* NaIn₂SbN₄ (Pmn2₁), (110) face: r2SCAN+rVV10 surface energy 1.3 J/m^2
* MgNb₂O₄ (Pnnm), (010) face: r²SCAN surface energy 1.5 J/m^2
* NaPbBi7Si6O24 (P3), (10-10) surface: r²SCAN (remark: may be polar) surface energy 0.7 J/m^2
* ordered Rb₃LiCu₂Te₁.₅S₁.₅ (Amm2), (001) face: r²SCAN surface energy 0.1 J/m^2
* fcc Fe₂₃B₆, (100) face: r²SCAN surface energy 2.7 J/m^2
* brannerite-type MgV₂O₆, (20-1) face: r2SCAN+rVV10 surface energy 1.1 J/m^2
* Zn₂Ga₇As₉ (Imm2), (010) face: r²SCAN surface energy 0.7 J/m^2
* Na₄TeO₅ (P-1), (001) face: r²SCAN surface energy 0.8 J/m^2
* CoCu4Ge (P21/m), (001) surface: r²SCAN surface energy 1.1 J/m^2
* Ta₆WFe₆ (R-3m), (0001) face: r²SCAN surface energy 3.0 J/m^2
* Ag₂SiS₃ (P2₁/c), (11-2) face: r²SCAN surface energy 0.3 J/m^2
* Ag₈PbMg₁₆CdGa₆S₃₂ (P-42m), (221) face: r²SCAN (remark: perhaps lowered by a distortion) surface energy 0.7 J/m^2
* CoPdPt (P-3m1), (0001) face: r²SCAN surface energy 1.0 J/m^2
* Ag₁₁Be₂Al₁₁Te₂₄ (C2), (310) face: r²SCAN surface energy 0.3 J/m^2
* MgIn₃As₃Te (R3m), (01-12) face: r2SCAN+rVV10 surface energy 0.7 J/m^2
* HfZr₂ (Cmcm), (201) face: r²SCAN surface energy 2.0 J/m^2
* LaPt₄Hg (F-43m), (331) face: LDA surface energy 1.8 J/m^2
* Na₃LaMo₄O₁₂ (Im-3), (100) face: r²SCAN surface energy 1.2 J/m^2
* Ba₄WO₇ (P2₁/c), (001) face: r²SCAN surface energy 0.6 J/m^2
* HfTi₂O (Cmmm), (130) face: r²SCAN surface energy 2.3 J/m^2
* Na2Sr2(O2)3 (I213), (211) surface: r²SCAN (remark: may be polar) surface energy 0.7 J/m^2
* RuAl₂ (P6₂22), (0001) face: r²SCAN surface energy 2.0 J/m^2
* Sn2SeS (Pmc21), (012) surface: r2SCAN+rVV10 surface energy 0.4 J/m^2
* Be2AlSbTe2 (Pmmm), (101) surface: r2SCAN+rVV10 surface energy 0.3 J/m^2